Computed values

With DFT (r2SCAN), we obtain for TiV$_2$MoSe$_6$ [R3] (remark: doubtful) an E$_f$ of -0.93 eV per atom.

With DFT (LDA), we obtain for Tl$_2$SrSnTe$_4$ [I$\bar{4}$2m] (remark: doubtful: it includes the strain energy of another functional's geometry) an E$_f$ of -0.51 eV per atom.

With hybrid DFT (HSE06), we obtain for Rb$_5$CuO$_2$Te [P4/mmm] a theoretical band gap E$_g$ of 2.15 eV.

With DFT (LDA), we obtain for In$_2$Se (indium(I) selenide) [P$\bar{3}$m1] (biaxially strained by -1% in the (11$\bar{2}$0) plane) a D(E) averaged from about 0.2 eV below to about 0.2 eV above E$_F$ of 0.299 states/eV per atom, a mean Fermi velocity ⟨v$_F$⟩ of 8.973 10⁵ m/s, an energy relative to the unstrained structure of 1.331 meV per atom and a half-trace of the in-plane stress tensor (compression negative) of -0.880 GPa.

With DFT (PBEsol), we obtain for MgCdSe2 [R3m] a theoretical smallest valence-to-conduction band gap at the same k-point of 1.226 eV.

With DFT (r2SCAN), we obtain for InAl$_3$N$_4$ [Pm] (biaxially strained by -2% in the (010) plane) an average volume per atom of 11.3 Å3/atom.

Calculations on Be4Br6ICl [P1] with SevenNet-l3i5+D3(BJ) (machine-learned potential) yield a G$_H$ of 5.93 GPa, a polycrystalline Young's modulus (Hill) of 15.14 GPa, a maximum zone-centre vibrational frequency of the computational cell of 600.0 cm-1, a mixing energy relative to Be$_2$Br$_3$I and Be$_2$Br$_3$Cl in the Cm structure of 3.312 meV per atom and a Hill-averaged Poisson ratio of 0.276.

Calculations on Mg$_2$Cd$_3$S$_5$ [Imm2] (biaxially strained by -1% in the (100) plane) with DFT (PBEsol) yield a static ε$_r$ of 8.2.

Calculations on Al$_2$Se$_5$ [C2/m] with HSE06+D3(BJ) (remark: doubtful: the k-points may have missed a band edge, or a crossing of bands) yield a theoretical smallest valence-to-conduction band gap at the same k-point of 2.391 eV.

With DFT (PBEsol), we obtain for Mg$_2$Sn$_2$Se$_3$Te [Cm] an incompressibility of 52 GPa.

With optB88-vdW, we obtain for Sn$_3$Ge$_2$C [I$\bar{4}$m2] (-1% uniaxial deformation along [001]) a D(E) averaged from about 0.2 eV below to about 0.2 eV above E$_F$ of 0.121 states/eV per atom.

Calculations on spinel MgTi$_2$O$_4$ (-1% uniaxial deformation along [001]) with hybrid DFT (HSE06) yield a theoretical band gap E$_g$ of 0.00 eV.

With DFT (r2SCAN), we obtain for Au$_3$Sn$_2$Pb [R32] an average volume per atom of 23.9 Å3/atom.

Calculations on Mg$_2$Cd$_2$BeTe$_5$ [R3m] with PET-OMAD-S (machine-learned potential) yield an average volume per atom of 31.4 Å3/atom.

With MACE-MPA-0 (machine-learned potential), we obtain for Ba$_3$GaO [Pm$\bar{3}$m] a G$_H$ of 17.12 GPa, a polycrystalline Young's modulus (Hill) of 43.34 GPa, an elastic tensor component C$_{11}$ of 54.39 GPa, an elastic tensor component C$_{12}$ of 19.05 GPa, an elastic tensor component C$_{44}$ of 16.76 GPa and a Hill-averaged Poisson ratio of 0.266.

With EAM (force field), we obtain for CuAl$_5$ [C2/m] a maximum zone-centre vibrational frequency of the computational cell of 312.6 cm-1.

With GFN1-xTB (tight binding), we obtain for Al$_5$P$_4$As [Imm2] a θ$_D$ from elastic constants of 448.5 K.

With DFT (r2SCAN), we obtain for MnAlSn [Pnma] (biaxially strained by -1.6% in the (001) plane) an energy relative to the unstrained structure of 4.518 meV per atom and a half-trace of the in-plane stress tensor (compression negative) of -3.021 GPa.

With GFN1-xTB (tight binding), we obtain for 2H-niobium disulfide (remark: doubtful: it relaxed to a cell whose proportions differ from the given one's by over 8%) a min. optical phonon freq. at Γ (imag. as negative) of -30.50 cm-1.

With DFT (PBEsol), we obtain for B19 WIr a min. optical phonon freq. at Γ (imag. as negative) of 101.1 cm-1.

Calculations on Ti$_4$GaSiC$_2$ [P$\bar{6}$m2] with PET-OMat-S (machine-learned potential) yield a min. optical phonon freq. at Γ (imag. as negative) of 99.73 cm-1.

With hybrid DFT (HSE06), we obtain for ZnTiN$_2$ (zinc titanium nitride) [I$\bar{4}$2d] (sheared by +1.12% between the [001] and [100] axes) a theoretical smallest valence-to-conduction band gap at the same k-point of 3.706 eV.

Calculations on MgAgSe2O6 [C2/m] (-1.2% uniaxial strain along [100]) with DFT (r2SCAN) yield a D(E) averaged from about 0.2 eV below to about 0.2 eV above E$_F$ of 0.251 states/eV per atom, an energy relative to the unstrained structure of 0.220 meV per atom and a uniaxial stress (+ tensile, − compressive) of -0.371 GPa.

With r2SCAN0, we obtain for HfPbO$_4$ [Pmmm] a theoretical band gap E$_g$ of 2.73 eV.

With DFT (r2SCAN), we obtain for CaSiF6 [Fm-3m] (fixed CaTiF6 cell) a theoretical band gap E$_g$ of 7.70 eV.

With DFT (PBEsol), we obtain for CrB-type scandium monosilicide (-1% uniaxial deformation along [010]) an average volume per atom of 17.5 Å3/atom.

With hybrid DFT (HSE06), we obtain for Fe$_2$InB$_2$ [Cmmm] (remark: not the ground state) a magnetization M of 0.74 Bohr magnetons per atom.

Calculations on CaMg$_2$CdO$_4$ [Cmmm] with hybrid DFT (HSE06) yield a theoretical smallest valence-to-conduction band gap at the same k-point of 4.475 eV.

With DFT (PBEsol), we obtain for AgInSn [Ima2] a theoretical band gap E$_g$ of 0.00 eV.

With DFT (r2SCAN), we obtain for InGaAl2N4 [P-42m, no. 111] an E$_f$ of -0.98 eV per atom.

With DFT (r2SCAN), we obtain for Al$_2$PSb [R3m] a cell length a of 4.117 Å, a c-axis length of 40.52 Å, a D$_{calc}$ of 3.463 g/cm³, an average nearest-neighbour interatomic distance of 2.467 Å, a minimum distance from P to its nearest neighbors of 2.370 Å and a longest center-to-vertex distance in the P coordination polyhedron of 2.475 Å.

With BLYP, we obtain for Cu2ZnI4 [I-42m] an average volume per atom of 35.6 Å3/atom.